Simulation summary

vdW-DF2 run on trigonal HfNbWC3 [P3m1, trigonal] finished: density of states within about 0.2 eV of the Fermi level = 0.353 states/eV per atom